formula; space group; functional; highest polar longitudinal optical phonon frequency [1/cm]
sodium zinc orthosilicate; Pna21; DFT (r2SCAN); 997
potassium chromate(V); Fmm2; r2SCAN+U and HSE06; 866
Zn(H2PO2)2; Pmma; r2SCAN and r2SCAN+rVV10; 2459
beta-BBO (barium metaborate); -; DFT (r2SCAN); 1548
ordered Mg0.8Zn0.2Se; R3m; r2SCAN and r2SCAN+rVV10; 348
alpha-LiNbWO6; -; DFT (r2SCAN); 980
Sr2(NO3)(OH)3; P-62m; DFT (r2SCAN); 3798
bismuth diselenide; C2/m; r2SCAN and r2SCAN+rVV10; 197
gadolinium yttrium oxide Gd5Y11O24; P1; r2SCAN and HSE06; 619
Ba4 O1 Rb1 Sb3; I4/mcm; r2SCAN and r2SCAN+rVV10; 325
BaCa2Ge3O9; P-1; DFT (r2SCAN); 880
gadolinium zinc titanium oxide Gd2ZnTiO6; P21/c; r2SCAN and HSE06; 691
fergusonite lutetium orthoniobate; -; DFT (r2SCAN); 842
TbCoO3; Pnma; r2SCAN+U; 691
clinopyroxene calcium magnesium disilicate; -; DFT (r2SCAN); 1136
Y2O2(CO3); Cmcm; DFT (r2SCAN); 1577
magnesium vanadium oxide MgV4O10; P-1; r2SCAN+U and HSE06; 1006
iodine trioxide; P-1; r2SCAN and r2SCAN+rVV10; 921
tetragonal lithamide; -; DFT (r2SCAN); 3508
Sr2NbN3; C2/c; DFT (r2SCAN); 916
tin vanadium oxide SnV3O8; Cm; r2SCAN+U and HSE06; 1025
BaAsSe2; C2; r2SCAN and r2SCAN+rVV10; 265
arsenopyrite-type RuSbTe; -; DFT (r2SCAN); 274
spinel Li2NiGe3O8; -; r2SCAN+U and HSE06; 729